Simulation summary

Ni₂PdPt₈ in #12
functional: DFT-r2SCAN
nickel 3d density of states at the Fermi energy per eV per nickel atom: 0.80
palladium 4d density of states at the Fermi energy per eV per palladium atom: 0.82
platinum 5d density of states at the Fermi energy per eV per platinum atom: 0.92

CeOs₂ in #227
functional: DFT-r2SCAN
cerium 5d density of states at the Fermi energy per eV per cerium atom: 0.41
cerium 4f density of states at the Fermi energy per eV per cerium atom: 1.12
osmium 5d density of states at the Fermi energy per eV per osmium atom: 0.49

Sc₄GaC₂Sb in #187
functional: DFT-r2SCAN
scandium 3d density of states at the Fermi energy per eV per scandium atom: 0.23
gallium 4s density of states at the Fermi energy per eV per gallium atom: 0.045
gallium 4p density of states at the Fermi energy per eV per gallium atom: 0.32
carbon 2p density of states at the Fermi energy per eV per carbon atom: 0.017
antimony 5s density of states at the Fermi energy per eV per antimony atom: 0.015
antimony 5p density of states at the Fermi energy per eV per antimony atom: 0.31

Ti₂WRh₉ in #123
functional: DFT-r2SCAN
titanium 3d density of states at the Fermi energy per eV per titanium atom: 0.34
tungsten 5d density of states at the Fermi energy per eV per tungsten atom: 0.33
rhodium 4d density of states at the Fermi energy per eV per rhodium atom: 0.50

TbNiGe₃ in #65
functional: DFT-r2SCAN
terbium 5d density of states at the Fermi energy per eV per terbium atom: 0.42
nickel 3d density of states at the Fermi energy per eV per nickel atom: 0.29
germanium 4s density of states at the Fermi energy per eV per germanium atom: 0.020
germanium 4p density of states at the Fermi energy per eV per germanium atom: 0.14

Ga₂SnBi₂ in #139
functional: r²SCAN+rVV10
gallium 4s density of states at the Fermi energy per eV per gallium atom: 0.090
gallium 4p density of states at the Fermi energy per eV per gallium atom: 0.29
tin 5s density of states at the Fermi energy per eV per tin atom: 0.071
tin 5p density of states at the Fermi energy per eV per tin atom: 0.33
bismuth 6s density of states at the Fermi energy per eV per bismuth atom: 0.039
bismuth 6p density of states at the Fermi energy per eV per bismuth atom: 0.45

YScCu₂Ga₂ in #164
functional: DFT-r2SCAN
yttrium 4d density of states at the Fermi energy per eV per yttrium atom: 0.63
scandium 3d density of states at the Fermi energy per eV per scandium atom: 0.46
copper 3d density of states at the Fermi energy per eV per copper atom: 0.099
gallium 4s density of states at the Fermi energy per eV per gallium atom: 0.012
gallium 4p density of states at the Fermi energy per eV per gallium atom: 0.34

Ca₂Pt₂Ge in #15
functional: DFT-r2SCAN
calcium 3d density of states at the Fermi energy per eV per calcium atom: 0.31
platinum 5d density of states at the Fermi energy per eV per platinum atom: 0.25
germanium 4s density of states at the Fermi energy per eV per germanium atom: 0.032
germanium 4p density of states at the Fermi energy per eV per germanium atom: 0.65

Y₁₆Mg₃Ir₄Al in #160
functional: DFT-r2SCAN
yttrium 4d density of states at the Fermi energy per eV per yttrium atom: 0.94
iridium 5d density of states at the Fermi energy per eV per iridium atom: 0.18
aluminum 3p density of states at the Fermi energy per eV per aluminum atom: 0.39

PdAgAuBi in #216
functional: DFT-r2SCAN
palladium 4d density of states at the Fermi energy per eV per palladium atom: 0.16
silver 4d density of states at the Fermi energy per eV per silver atom: 0.035
gold 5d density of states at the Fermi energy per eV per gold atom: 0.055
bismuth 6s density of states at the Fermi energy per eV per bismuth atom: 0.006
bismuth 6p density of states at the Fermi energy per eV per bismuth atom: 0.37

Y₂Sc₃Se₆ in #12
functional: DFT-r2SCAN
yttrium 4d density of states at the Fermi energy per eV per yttrium atom: 0.66
scandium 3d density of states at the Fermi energy per eV per scandium atom: 1.04
selenium 4p density of states at the Fermi energy per eV per selenium atom: 0.068

Hf₂ZrInN in #123
functional: DFT-r2SCAN
hafnium 5d density of states at the Fermi energy per eV per hafnium atom: 0.61
zirconium 4d density of states at the Fermi energy per eV per zirconium atom: 0.51
indium 5s density of states at the Fermi energy per eV per indium atom: 0.015
indium 5p density of states at the Fermi energy per eV per indium atom: 0.13
nitrogen 2p density of states at the Fermi energy per eV per nitrogen atom: 0.058

Mg₅Pd in #51
functional: DFT-r2SCAN
palladium 4d density of states at the Fermi energy per eV per palladium atom: 0.15

FeOs₂Be₃ in #194
functional: DFT-r2SCAN
iron 3d density of states at the Fermi energy per eV per iron atom: 1.17
osmium 5d density of states at the Fermi energy per eV per osmium atom: 1.10

Ti8C4O3N in R-3m
functional: DFT-r2SCAN
titanium 3d density of states at the Fermi energy per eV per titanium atom: 0.65
carbon 2p density of states at the Fermi energy per eV per carbon atom: 0.065
oxygen 2p density of states at the Fermi energy per eV per oxygen atom: 0.092
nitrogen 2p density of states at the Fermi energy per eV per nitrogen atom: 0.11

U₂Co₂Al in #127
functional: DFT-r2SCAN
uranium 6d density of states at the Fermi energy per eV per uranium atom: 0.36
uranium 5f density of states at the Fermi energy per eV per uranium atom: 1.14
cobalt 3d density of states at the Fermi energy per eV per cobalt atom: 0.31
aluminum 3p density of states at the Fermi energy per eV per aluminum atom: 0.24

Th₂SbN₂ in #139
functional: DFT-r2SCAN
thorium 6d density of states at the Fermi energy per eV per thorium atom: 0.043
thorium 5f density of states at the Fermi energy per eV per thorium atom: 0.042
antimony 5s density of states at the Fermi energy per eV per antimony atom: 0.012
antimony 5p density of states at the Fermi energy per eV per antimony atom: 0.59
nitrogen 2p density of states at the Fermi energy per eV per nitrogen atom: 0.033

RhPd₇Pt₄ in #164
functional: DFT-r2SCAN
rhodium 4d density of states at the Fermi energy per eV per rhodium atom: 1.68
palladium 4d density of states at the Fermi energy per eV per palladium atom: 1.51
platinum 5d density of states at the Fermi energy per eV per platinum atom: 1.43

La2C2O in C2/c
functional: DFT-r2SCAN
lanthanum 5d density of states at the Fermi energy per eV per lanthanum atom: 0.37
lanthanum 4f density of states at the Fermi energy per eV per lanthanum atom: 0.079
carbon 2p density of states at the Fermi energy per eV per carbon atom: 0.26
oxygen 2p density of states at the Fermi energy per eV per oxygen atom: 0.041

AgPdSe₂ in #160
functional: DFT-r2SCAN
silver 4d density of states at the Fermi energy per eV per silver atom: 0.085
palladium 4d density of states at the Fermi energy per eV per palladium atom: 0.80
selenium 4p density of states at the Fermi energy per eV per selenium atom: 0.64

NiRu₃As₈ in #10
functional: DFT-r2SCAN
nickel 3d density of states at the Fermi energy per eV per nickel atom: 0.67
ruthenium 4d density of states at the Fermi energy per eV per ruthenium atom: 0.59
arsenic 4s density of states at the Fermi energy per eV per arsenic atom: 0.044
arsenic 4p density of states at the Fermi energy per eV per arsenic atom: 0.20

Ir₂PdGa₃ in #123
functional: DFT-r2SCAN
iridium 5d density of states at the Fermi energy per eV per iridium atom: 0.20
palladium 4d density of states at the Fermi energy per eV per palladium atom: 0.15
gallium 4s density of states at the Fermi energy per eV per gallium atom: 0.077
gallium 4p density of states at the Fermi energy per eV per gallium atom: 0.12

CaCu₂In₅ in #71
functional: DFT-r2SCAN
calcium 3d density of states at the Fermi energy per eV per calcium atom: 0.22
copper 3d density of states at the Fermi energy per eV per copper atom: 0.060
indium 5s density of states at the Fermi energy per eV per indium atom: 0.065
indium 5p density of states at the Fermi energy per eV per indium atom: 0.24

HfFe₄Si₂ in #58
functional: DFT-r2SCAN
hafnium 5d density of states at the Fermi energy per eV per hafnium atom: 0.47
iron 3d density of states at the Fermi energy per eV per iron atom: 0.51
silicon 3p density of states at the Fermi energy per eV per silicon atom: 0.11